Calculated properties

Calculations on BiCl3 (Pmmn) with LDA yield a median energy of the optical transitions of 5.288 eV.

With rMS-RPBEl, we obtain for BaAs3 (P21/c) a median energy of the optical transitions of 3.386 eV.

Calculations on La2AlInO6 (R-3) with TASK yield a median energy of the optical transitions of 10.20 eV.

With HSE06+BSE, we obtain for Ga2Al2NAs3 (P-4m2) a median energy of the optical transitions of 4.491 eV.

Calculations on RbBaP (F-43m) with HSE06+BSE yield a median energy of the optical transitions of 3.510 eV.

Calculations on HgBrI (Cmc2_1) with r²SCAN+D3(BJ) yield a median energy of the optical transitions of 5.744 eV.

With OFR2, we obtain for cubic SrTiO3 (Pm-3m) a median energy of the optical transitions of 5.666 eV.

Calculations on CaPbC2O6 (R-3) with LDA yield a median energy of the optical transitions of 7.545 eV.

With r²SCAN, we obtain for MgZnIn4O8 (Amm2) a median energy of the optical transitions of 8.184 eV.

Calculations on In2SnF4 (I4/mmm) (same cell size and shape as In2PbF4) with r²SCAN+rVV10 yield a median energy of the optical transitions of 3.794 eV.

Calculations on Hf2TiS5Se (P3m1) (same cell size and shape as Hf2SnS5Se) with r²SCAN+D3(BJ) yield a median energy of the optical transitions of 3.443 eV.

With r²SCAN, we obtain for Y2S3 (Fddd) (same cell size and shape as Sc2S3) a median energy of the optical transitions of 6.019 eV.

With PBEsol, we obtain for WZ GaAs ([0001]–[1-100] shear strain: +3.6%) a median energy of the optical transitions of 3.527 eV, an energy relative to the unstrained cell of 3.102 meV/atom and a shear stress of 1.196 GPa.

With PBEsol, we obtain for xenotime-type LuAsO4 a median energy of the optical transitions of 9.491 eV.

Calculations on KAuS2O8 (P-1) with PBEsol yield a median energy of the optical transitions of 7.886 eV.

With SCAN, we obtain for InAl3Se4 (P6_3mc) a median energy of the optical transitions of 5.452 eV.

With r²SCAN-L, we obtain for ZrSe3 (P21/m) (+2% biaxial strain in the (001) plane) a median energy of the optical transitions of 4.099 eV.

Calculations on In2F3 (C2/m) with r²SCAN yield a median energy of the optical transitions of 4.639 eV.

Calculations on RhAsS (Pmn21) (on the lattice of CoAsS) with r²SCAN yield a median energy of the optical transitions of 3.952 eV.

With AK13, we obtain for In2GaAlN4 (Amm2) (uniaxial strain ε = -0.5% along [100]) a median energy of the optical transitions of 7.241 eV.

Calculations on H4GeNCl3 (R3) with HSE06+BSE yield a median energy of the optical transitions of 6.529 eV.

With PBEsol, we obtain for Si3GeC6 (Cm) (+2.4% uniaxial strain along [100], other dimensions held) a median energy of the optical transitions of 6.579 eV, an energy relative to the unstrained cell of 9.564 meV/atom and a uniaxial stress, positive in tension of 12.78 GPa.

Calculations on Mg2LaTaO6 (R-3) (at 2.5 GPa) with PBEsol yield a median energy of the optical transitions of 7.951 eV.

Calculations on AgInTe2 (Pmc21) with HSE06 yield a median energy of the optical transitions of 4.419 eV.